DFT results

## amorphous SiO2 surface bearing 4.1 OH groups per nm², reaction [C6H6N]* + MoO2Cl2 → Cl* + [C6H6N]MoO2Cl at a full inhibitor layer of aniline (bound by aniline + OH* → C6H6N* + H2O; 3.4 per nm²), less one molecule per cell,, lateral cell area 1.45 nm², under 10 Pa of gas
transition-state theory on r2SCAN+rVV10 results
remark: not checked against measurements; one patch of a glass that a learned potential made; the slab has a lower form; with estimated vibrations
log10 of the forward prefactor in s⁻¹ at 400 °C, with the adsorbed state as the initial state: 13.2
log k (base 10, k in s⁻¹) for the surface reaction from the adsorbed state at 400 °C: 1.3

## gaseous CBr2, name: dibromomethylene
ωB97M-V//ωB97X-D3(BJ) results
Br 4p weight in the hole orbital created by vertical ionization: 42 %
C 2p weight in the hole orbital created by vertical ionization: 35 %
C 2s weight in the hole orbital created by vertical ionization: 20 %
hole-orbital RMS radius (vertical ionisation): 1.7 angstrom

## indium(III) phosphide, H(i) defect
r2SCAN+rVV10 results
nearest-neighbor H-P distance (charge state +1): 1.39 angstrom
nearest-neighbor H-In distance (charge state -1): 2.09 angstrom

## HF2⁻-induced cleavage in water of the Si-Cl bond of Si(OSiH3)(OH)2-Cl (a model cluster for SiO2 containing Cl residues), 3 added explicit waters, c(etchant) = 1 mol/L, along the associative path
r2SCAN-D4/SMD//B3LYP-D4 results
remark: this method missed its lab check
Gibbs energy change ΔG for forming the prereaction complex from the separated reactants at 25 °C: -4.8 kJ mol⁻¹
ΔG_TS1 relative to the sum of the isolated reactants (Si–F bond making, T = 25 °C): 24.0 kJ mol⁻¹
relative Gibbs energy of the intermediate adduct (25 °C, separated reactants taken as zero): -6.3 kJ mol⁻¹
relative free energy of TS2 at 25 °C (Si-Cl cleavage, separated reactants taken as zero): -1.0 kJ mol⁻¹
ΔG of the product complex vs. separated reactants (25 °C): -68.0 kJ mol⁻¹

## ordered In0.125Al0.875N (space group Cm, #8), Ru(In) defect, ordered phase of the alloy
r2SCAN with HSE06 band edges results
remark: such peaks were too low in GaN
Eem (radiative h⁺ capture, initial charge 0): 2.28 eV

## single gas-phase pair of neutral C and Ne atoms, lowest electronic state obtained, classical binary collision, repulsive part of the potential only, energy in the centre-of-mass frame
scalar-relativistic CCSD(T) results
remark: not checked against measurements
momentum-transfer cross section at 100 eV: 1.35 Å²
momentum-transfer cross section at 300 eV: 0.720 Å²
momentum-transfer cross section at 1000 eV: 0.288 Å²
momentum-transfer cross section at 3000 eV: 0.0954 Å²

## intermediate state in Si-O bond cleavage by OH⁻(aq) in SiO2 represented by the cluster Si(OH)3-OSi(OH)3, 3 further explicit waters, etchant at 1 mol/L, associative path; at this point: adduct
ωB97M-V/SMD//B3LYP-D4 results
Wiberg bond index of the Si–O bond to the leaving group: 0.56
intrinsic atomic orbital (IAO) charge on the Si center: 1.88 e
intrinsic atomic orbital (IAO) charge of the departing oxygen: -1.04 e

## bare TiN(100), reaction C3H9Si* + H2 → C3H10Si + H* at a full inhibitor layer of chlorotrimethylsilane (bound by SiMe3Cl → SiC3H9* + Cl*; 2.2 per nm²), 1.78 nm² cell
r2SCAN+rVV10 results
qB(reacting Si, TS) from Bader charge analysis: 2.14 e
qB(reacting C, TS) from Bader charge analysis: -0.77 e

## gas-phase dissociative ionization e⁻ + InMe2(SiMe3) → InMe2 + SiMe3⁺ + 2 e⁻
B2GP-PLYP-D3(BJ)//ωB97X-D3(BJ) results
remark: not checked against measurements
thermodynamic threshold energy at 0 K: 8.82 eV

## single gas-phase pair of neutral N and Mg atoms, lowest electronic state obtained, classical binary collision, repulsive part of the potential only, energy in the centre-of-mass frame
scalar-relativistic Hartree-Fock results
remark: not checked against measurements
momentum-transfer cross section at 100 eV: 1.78 Å²
momentum-transfer cross section at 300 eV: 0.886 Å²
momentum-transfer cross section at 1000 eV: 0.374 Å²
momentum-transfer cross section at 3000 eV: 0.135 Å²

## polar orthorhombic (Pca21) Hf0.5Zr0.5O2 with W on 6.25% of the cation sites and compensating vacancies on 3.12% of the cation sites, stress-free, one quasi-random Zr15Hf14W2O64 cell, uniform polarization reversal with oxygen crossing the cation planes, through Pbcm
r2SCAN+rVV10 results
remark: this method missed its lab check; real films switch at far lower fields
intrinsic coercive field from the maximum slope of the switching path, forward: 16.6 MV/cm
Ec,int from the path's maximum slope, backward direction: 20.9 MV/cm

## loss of one H atom from adsorbed CNH2 to the Al/Sc-terminated Al3Sc(111) surface, leaving CNH* and H*
r2SCAN+rVV10//rev-vdW-DF2 results
remark: not checked against measurements
reaction energy with each species adsorbed separately: -0.22 eV

## clean tungsten (110) surface, reaction MoO2(acac)2 → C10H13MoO6* + H* (by C-H scission; MoO2(acac)2 = bis(acetylacetonato)dioxomolybdenum) at a full inhibitor layer of aniline (bound by aniline → C6H6N* + ½ H2; 2.0 per nm²), lateral cell area 1.48 nm², under 10 Pa of gas
transition-state theory on r2SCAN+rVV10 results
remark: not checked against measurements; assumes that the H is carried off; with estimated vibrations
log10 of the site-normalized net reaction rate in s⁻¹ at 150 °C, with competing channels neglected: -7.3
log10 of the site-normalized net reaction rate in s⁻¹ at 250 °C, with competing channels neglected: -3.4
log10 of the site-normalized net reaction rate in s⁻¹ at 350 °C, with competing channels neglected: -0.8

## diamond cubic Si (space group Fd-3m), interstitial F next to interstitial O, charge +1, atom: F with 2 Si at 1.72 to 1.82 Å, part of the defect
HSE06 ΔSCF on r2SCAN geometries results
remark: such values missed their lab check, which had only other elements; one k-point can split like atoms by about 0.3 eV
ΔEB(F 1s) relative to F_i (q = +1): -0.03 eV

## aluminium (space group Fm-3m, #225), W_Al-O_i pair, pair at 2.18 Å in a cell of 108 lattice sites, no bridging host atoms, 3 Al in the first shell of O
RPBE on rescaled r2SCAN geometries results
remark: not checked against measurements; takes r2SCAN's k-mesh correction, which is too large for this functional
binding energy of the complex (positive if association is favoured): -0.692 eV

## polar orthorhombic (Pca21) ZrO2 with Ga on 6.25% of the cation sites and compensating vacancies on 1.56% of the O sites, (001) film at +1% biaxial strain, one quasi-random Zr30Ga2O63 cell, single domain, axis 1 the long one and 3 along the polarization as counted from fluorite
DFT-r2SCAN results
remark: not checked against measurements
piezoelectric coefficient e33: -1.41 C/m²
piezoelectric coefficient e31: -2.07 C/m²
piezoelectric coefficient e32: -1.89 C/m²
piezoelectric coefficient e15: -0.37 C/m²
piezoelectric coefficient e24: 0.92 C/m²

## amorphous InGaZnO4 of low density (5.24 g/cm³), Ga atom (bonded to 4 O; 3.91 Å from the defect) at interstitial H (charge -1; as H on metal; nearest metals In at 1.8 Å, Zn at 2.7 Å, Zn at 2.7 Å, Ga at 2.9 Å and Ga at 3.3 Å)
LAK on r2SCAN geometries results
remark: such values missed their lab check; a learned potential made the glass; usually not the lowest form at this charge
C_Q (e²qQ/h) of ⁷¹Ga: 12.1 MHz

## otherwise H-saturated Si(001)(2×1), reaction SiH4(g) → SiH3* + H* (dissociative adsorption) at the two atoms of one dimer (bare Ge and bare Ge), cell cross-section 2.36 nm² parallel to the surface
transition-state theory on HSE06-D3(BJ)//r2SCAN+rVV10 results
remark: r2SCAN+rVV10 missed its lab check on barriers
log₁₀ of the rate of crossing the barrier from the gas, per free site, in s⁻¹, at p = 1 Torr and T = 400 °C: 1.8
log₁₀ of the rate of crossing the barrier from the gas, per free site, in s⁻¹, at p = 1 Torr and T = 600 °C: 2.2
log₁₀ of the rate of crossing the barrier from the gas, per free site, in s⁻¹, at p = 1 Torr and T = 800 °C: 2.5
log₁₀ of the rate of crossing the barrier from the gas, per free site, in s⁻¹, at p = 1 Torr and T = 1000 °C: 2.7
log10 k_ads→TS (k in s⁻¹) at 400 °C: 8.2
log10 k_ads→TS (k in s⁻¹) at 600 °C: 9.1

## HfZrO4 (space group Pc), C on O's site, polar orthorhombic phase, Hf and Zr in alternate (001) planes, charge -1, spin 1/2, on the O site with 2 Hf and 2 Zr at a mean 2.19 Å, about C1 symmetry, nucleus: Hf with 7 O at 2.04 to 2.25 Å, 4.23 Å from the atom with the most spin
DFT-HSE06 results
remark: this charge is never the stable one; the isotropic part lacks core polarization
A_iso(¹⁷⁷Hf): 9.82 MHz
¹⁷⁷Hf dipolar HFC A_dip (A∥ = A_iso + 2A_dip): 0.61 MHz

## polar orthorhombic Hf0.5Zr0.5O2 (space group Pca2_1) with 12.5% of the cations replaced by La and 12.5% by Nb, fully relaxed, single Hf12Zr12La4Nb4O64 SQS
DFT (LDA) results
remark: not checked against measurements; uncertain, as one strain is very soft
Hill bulk modulus, BH: 185 GPa
isotropic aggregate shear modulus, (GV + GR)/2: 93 GPa

## a free-standing (101) film of 6 cation layers cut from tetragonal (P42/nmc) HfO2, indexed on a 3.6 × 3.6 × 5.2 Å cell, bare, doped with 2 Dy for Hf and 1 O vacancy per 45 Å² cell, dopants in the outermost cation layer
PBEsol on r2SCAN+rVV10 geometries results
remark: the same calculation in r2SCAN+rVV10 missed its lab check; the doped film is only metastable; the doped film is only metastable with the dopants in the middle
segregation energy from the film's middle (negative if favorable): -0.563 eV per Dy

## H2Se adsorbed on single-layer MoS2 without a substrate, not dissociated, surface concentration 0.72E14 cm-2
RPBE-D3//r2SCAN+rVV10 results
remark: not checked against measurements
E_slab+ads − E_slab − E_ads,free: -0.22 eV

## loss of one H atom from adsorbed CH3CHCH2 to the Al/Rh-terminated RhAl(110) surface, leaving CH2CHCH2* and H*
rev-vdW-DF2 results
breaking C-H bond distance at the TS: 1.55 angstrom
ν‡ (magnitude of the imaginary frequency, fixed slab): 877 cm⁻¹
total net Bader charge of the adsorbed species in the TS geometry: -0.20 e
ZPE correction to Ea,fwd: -0.15 eV

## NiAl (space group Pm-3m), (3 3 -1) surface, unreconstructed, vicinal to (110), lowest-energy edge termination in PBEsol at midway chemical potentials, whose least coordinated atom is Al with 7 neighbours, with 0.5 more Al atoms per period than the crystal and its terraces would have
DFT-PBEsol results
remark: not checked against measurements
E_vac − EF: 4.61 eV

## a shorted capacitor of wurtzite Al0.67Sc0.33N (0001) between Ti-ended TiN(111) electrodes, 8 cation planes thick, ordered alloy with zigzag chains of the rarer cation, rock-salt TiN strained to fit the film, abrupt single-domain model
r2SCAN+rVV10 results
remark: not checked against measurements
second in-plane principal strain ε2 of the electrode lattice-matched to the film (tension positive): -5.6 %
major principal strain imposed on the electrode to fit the film (positive in tension): -5.1 %

## 180° wall between polar domains on the (11-20) plane of wurtzite Al0.750Sc0.250N, armchair IDB, one random alloy configuration, 240 sites
PBEsol on r2SCAN+rVV10 geometries results
remark: not checked against measurements
EDW: 230 mJ/m²
average Peierls-type barrier for one-step motion of a flat domain wall: 178 mJ/m²

## cleavage of the Ge–H bond in the Ge(GeH3)2(SiH3)–H cluster model of SiGe by HF2⁻ in aqueous solution, with 3 extra water molecules treated explicitly, 1 mol L⁻¹ etchant, direct pathway involving no adduct
ωB97M-V/C-PCM//B3LYP-D4 results
remark: this method missed its lab check
Gibbs energy change ΔG for forming the prereaction complex from the separated reactants at 25 °C: 39.5 kJ mol⁻¹
transition-state Gibbs energy with respect to the separated reactants at 25 °C (Ge-F bond forming, Ge-H bond breaking, hydrogen transfer): 141.5 kJ mol⁻¹
ΔG of the product complex vs. separated reactants (25 °C): 30.7 kJ mol⁻¹

## germanium, H(Ge) defect, -3 charge state, H relaxes to an interstitial-like position next to the vacated site, phonon scattering by free carriers not included
PBEsol (partly with r2SCAN force constants) + T-matrix and Boltzmann transport results
remark: the same calculation in r2SCAN missed its lab check on dopants that give free carriers; rough, as its electronic state depends on the k-points; the host's gap nearly or wholly closes in this functional; rough, as an atom is too loosely held to be harmonic; sensitive to a small gap between the defect's levels
concentration of defects at which the phonon thermal conductivity at room temperature falls by 10%: 1.4e+18 per cm³
concentration of defects at which the phonon thermal conductivity at room temperature falls by 50%: 2.6e+19 per cm³

## the aqueous reaction H3PO4 + Si(OH)(OSiH3)3 → Si(OH)(OSiH3)2(OP(O)(OH)2) + SiH3(OH), undissociated molecules at 1 mol/L in pure water, no explicit solvent
r2SCAN-D4/SMD//B3LYP-D4 results
remark: checked against only a few measurements
ΔG of reaction (25 °C): 9.6 kJ mol⁻¹

## zinc(II) oxide, P(O) defect, charge state -1, free-carrier scattering neglected, defect concentration 1 × 10²⁰ cm⁻³, directionally averaged
r2SCAN + T-matrix and Boltzmann transport results
remark: this method missed its lab check on dopants that give free carriers; the defect's scattering is probably a little low; the change in the bonds probably reaches beyond the atoms calculated
LTC at room temperature with the defect modelled solely by changes in interatomic force constants: 35.2 W m⁻¹ K⁻¹

## the reaction CH2C* → CHC* + H* on Si/Ti-terminated Ti5Si3(0001)
r2SCAN+rVV10//rev-vdW-DF2 results
remark: the same calculation in rev-vdW-DF2 missed its lab check; run without spin, with rev-vdW-DF2's change with spin added; the program warned about an electronic state
barrier height from the adsorbed reactant to the transition state: 0.32 eV

## AlMe3 adsorbed on β-Si3N4(0001) with 6.0 OH and 6.0 NH per nm², not dissociated, surface concentration 0.67E14 cm-2
r2SCAN+rVV10 results
remark: the surface is metastable, as it has a lower form
slab deformation energy: 0.32 eV
ΔE_def of the adsorbate: 0.25 eV
interaction energy of the deformed adsorbate and surface: -1.75 eV
adsorption energy contribution from nonlocal vdW correlation: -0.33 eV